With SevenNet-0 (machine-learned potential), we obtain for trigonal Nb<sub>2</sub>TiC<sub>3</sub> (No. 164) (remark: without LO-TO splitting) a highest phonon wavenumber at q = 0 (without LO–TO splitting) of 583 cm⁻¹.

With HSE06@PBE, we obtain for tetragonal B<sub>3</sub>P<sub>2</sub>Sb (No. 119) a theoretical E<sub>g</sub> of 1.14 eV.